DFT results

NH$_{3}$ on chlorinated monoclinic HfO$_{2}$($\bar{1}$11) with 2.3 singly coordinated (terminal) and 6.9 bridging Cl per nm², molecular adsorption, coverage 0.76 nm⁻² by rev-vdW-DF2//r2SCAN+rVV10 (remark: not checked against measurements) => adsorption energy (negative if bound) -0.58 eV
GeH4 adsorbed on Si(110), with one H on each top Si atom, coverage 0.80 per nm², intact by rev-vdW-DF2//r2SCAN+rVV10 (remark: not checked against measurements) => adsorption energy (negative if bound) -0.15 eV
GaMe2(OiPr) adsorbed on α-cristobalite SiO2(101) with 4.9 single silanols per nm², coverage 0.61 per nm², intact by rev-vdW-DF2//r2SCAN+rVV10 (remark: the same calculation in r2SCAN+rVV10 missed its lab check; counts from the monomer, though the vapour can be largely dimers) => adsorption energy (negative if bound) -1.27 eV